Computed values

* prereaction complex for the ligand exchange SiH₂I₂(g) + AlI₃(g) → SiHI₃(g) + AlHI₂(g), S = 0: r2SCAN-D4//ωB97X-D3(BJ) (remark: not checked against measurements) H(298 K) − ΣH(free reactants, 298 K) -32.7 kJ mol⁻¹
* reactant complex (RC) of the oxidative addition NiCl₂(g) + CH₃CH₂I(g) → Ni(C₂H₅)Cl₂I(g), triplet multiplicity: PBE0-D3(BJ)//ωB97X-D3(BJ) (remark: not checked against measurements) H(298 K) − ΣH(free reactants, 298 K) -73.0 kJ mol⁻¹
* pre-reactive complex for the protonolysis reaction WO₂Cl₂ + PH₃ → WO₂(PH₂)Cl + HCl in the gas phase, S = 0: PBE0-D3(BJ)//ωB97X-D3(BJ) (remark: not checked against measurements) H(298 K) − ΣH(free reactants, 298 K) -36.6 kJ mol⁻¹
* the reactant complex of the gas-phase protolysis Ta(CH3)(NH2)2Cl2 + NH3 → Ta(NH2)3Cl2 + CH4, singlet: PBE0-D3(BJ)//ωB97X-D3(BJ) (remark: not checked against measurements) H(298 K) − ΣH(free reactants, 298 K) -81.4 kJ mol⁻¹
* pre-reactive complex for the protonolysis reaction Sc(OH)₂Br + H₂O → Sc(OH)₃ + HBr in the gas phase, S = 0: ωB97M-V//ωB97X-D3(BJ) (remark: not checked against measurements) H(298 K) − ΣH(free reactants, 298 K) -101.0 kJ mol⁻¹
* product complex of the gas-phase ligand exchange MoO2(acac)2 + SiH(CH3)3 → MoH(O)2(acac) + Si(CH3)3(OC(CH3)(CHC(CH3)(O))), singlet; acac: acetylacetonate: PW6B95-D3(BJ)//ωB97X-D3(BJ) (remark: not checked against measurements) H(298 K) − ΣH(free reactants, 298 K) -0.3 kJ mol⁻¹
* the reactant complex of the gas-phase ligand exchange SiH2I2 + Al(N(CH3)2)3 → SiHI2N(CH3)2 + AlH(N(CH3)2)2, singlet: PBE0-D3(BJ)//ωB97X-D3(BJ) (remark: not checked against measurements) H(298 K) − ΣH(free reactants, 298 K) -54.2 kJ mol⁻¹
* reactant complex of the gas-phase ligand exchange Ni(CH2CHCH2)Cp + Al(C2H5)3 → Ni(C2H5)Cp + Al(CH2CHCH2)(C2H5)2, S = 0: PBE0-D3(BJ)//ωB97X-D3(BJ) (remark: not checked against measurements) H(298 K) − ΣH(free reactants, 298 K) -33.6 kJ mol⁻¹